We ran r2SCAN meta-GGA on Br bound to the Si vacancy in nickel silicide (Ni3Si) [Pm-3m, cubic] (Br adjacent to 12 Ni) and found that its Bader charge of Br is -0.38 e and its Bader volume of Br is 15.1 Å³.

When the bound vacancy–bromine pair in Ni [Fm-3m, cubic] (FM, Br coordinated by 12 Ni) is calculated with RPBE, the Bader charge of Br is -0.35 e, the Bader volume of Br is 16.0 Å³, the magnetic moment of Br is 0.09 μB and the change in total magnetic moment from the perfect crystal is -1.6 μB.